the Σ21 (4-21)[11-2] symmetric tilt grain boundary in fcc Ir was studied in r²SCAN + Landauer transport (remark: this method missed its lab check), where its RA equals 0.597 fΩ m², its average electron reflection coefficient equals 54.8 % and its specific Landauer conductance (per unit area) equals 0.9181 ×10¹⁵ S/m².
Within HSE06, the F(O)–Sn(Si) center in α-quartz SiO2 (P3_221, #154) (charge 0, spin 1/2, about C1 symmetry, nucleus: Si with 4 O at 1.59 to 1.62 Å, 3.31 Å from the atom with the most spin) (remark: the isotropic part lacks core polarization) is found to have a ²⁹Si HFC A_xx (principal value of smallest magnitude) of -4.97 MHz, an intermediate-magnitude principal value of the ²⁹Si hyperfine tensor of -5.38 MHz and a silicon-29 hyperfine interaction along the principal axis of strongest coupling of -9.30 MHz.
Within scalar-relativistic Hartree-Fock, an isolated neutral K–Rb atom pair (lowest state found, referenced to the free atoms) (remark: not checked against measurements) is found to have a pair interaction energy at an interatomic distance of 3.25 Å of 0.532 eV and a pair interaction energy at an interatomic distance of 3.5 Å of 0.324 eV.
interstitial oxygen in amorphous InGaZnO4 (charge 0, as a peroxide ion, with O bonded to Ga at 1.85 Å, In at 2.28 Å, In at 2.29 Å, and O bonded to Zn at 1.96 Å, In at 2.22 Å) was studied in r2SCAN (remark: a learned potential made the glass), where its d_O–O equals 1.451 Å, its highest harmonic vibrational frequency of the defect atoms (host fixed) equals 946 cm^-1 and its mean q_Bader of that O equals -0.71 e.
Within HSE06, the V(O)–V(Ti) center in rutile (TiO2) (charge -1, spin 1/2, about C1 symmetry, nucleus: O with 3 Ti at 1.89 to 2.07 Å, 2.84 Å from the atom with the most spin) (remark: this charge is never the stable one) is found to have an isotropic ¹⁷O hyperfine constant A_iso of -3.67 MHz, an anisotropic ¹⁷O hyperfine coupling constant b (A∥ = a + 2b) of -3.69 MHz, a ¹⁷O quadrupole coupling constant of 1.72 MHz, an electric field gradient asymmetry parameter of 0.82, a N↑ − N↓ in the atom's Voronoi cell of 0.019 electrons and a N_s↑ − N_s↓ in the atom's PAW sphere of 0.001 electrons.
Within harmonic transition-state theory on optB88-vdW//rev-vdW-DF2, the decomposition of adsorbed MoO2(NH3)Br2 to adsorbed MoO2Br2 and NH3 over the Mo/N-terminated (001) surface of β-Mo2N (remark: the same calculation in rev-vdW-DF2 missed its lab check on barriers; the program warned about an electronic state; a lower minimum than the products' lies just after the saddle) is found to have a log10 of the reverse reaction rate per site in s⁻¹ at unit coverages and 300 °C of 4.9.
the breaking of the Si-Ge bond in a cluster model of SiGe, Si(GeH3)F2-GeH3, on reaction with F⁻ in the aqueous phase (3 additional explicit H₂O, etchant at 1 mol L⁻¹, associative reaction path) was studied in ωB97M-V/SMD//B3LYP-D4 (remark: this method missed its lab check), where its product-complex free energy at 25 °C, referenced to the free reactants equals -109.9 kJ mol⁻¹.
Within transition-state theory on r²SCAN+rVV10, the reaction Ru(tmm)(CO)3 → Ru(tmm)(CO)2* + CO* (Ru(tmm)(CO)3 = tricarbonyl(trimethylenemethane)ruthenium) at a full inhibitor layer of butylphosphonic acid (bound by BuPO3H2 → PC4H10O3* + ½ H2; 5.7 per nm²) on bare Ru(0001) surface (1.57 nm² supercell, gas pressure 10 Pa) (remark: not checked against measurements; a structure isn't fully relaxed; a surface atom is drawn up, over an unknown barrier; from a constrained structure, not a true saddle; other bonds change too; the reference layer relaxed to a lower form; with estimated vibrations) is found to have an activation energy for reaction out of the adsorbed state from the Arrhenius equation at 250 °C of 6.23 eV, a log10 of the prefactor of the reaction from the adsorbed state in s⁻¹ at 250 °C of 12.5, a log10 of the first-order rate constant for reaction of the adsorbed species, in s⁻¹, at 250 °C of -47.5 and a log10 of the reactive sticking coefficient at 250 °C of -61.3.